[r²SCAN ΔSCF on r²SCAN+rVV10 geometries] (0001)-oriented β-Si₃N₄ with surface concentrations of 6.0 × 10¹⁴ NH₂/cm² and 6.0 × 10¹⁴ NH/cm², Ta atom (in a molecule with no bond to the surface; bonded to 4 N) of intact adsorbed Ta(NtBu)(NEt2)3, θ = 0.67 nm⁻² (remark: its lab check passed, but had no case like this; its calibration, in a metal, may not carry over; less sure for a transition metal in a compound): Ta 4f7/2 core ionization energy (relative to the vacuum level of the surface with no adsorbate, calibrated using one experimental peak) = 28.27 eV
[RPBE ΔSCF on r²SCAN+rVV10 geometries] Ta(110) (clean surface), surface Ta atom (bonded to 10 Ta, and to Si of the adsorbate; level with the adsorbate-free surface's top heavy atom) beside the adsorbed product of the step SiH4 → SiH3* + H*, θ = 0.81 nm⁻² (remark: its lab check passed, but had no case like this; the product may have lower forms): Ta 4f7/2 binding energy (referenced to the Fermi level, calibrated to one measured line) = 21.79 eV, XPS chemical shift of Ta 4f7/2 from the substrate component = 0.22 eV